Ti3SnO8 (space group No. 71)
functional: revTPSS
hole mass (harmonic mean over directions): 1.972 m_e

AgLiCdSiSe4 (space group I-4)
functional: optB86b-vdW
hole mass (harmonic mean over directions): 0.912 m_e
median energy of the optical transitions: 4.746 eV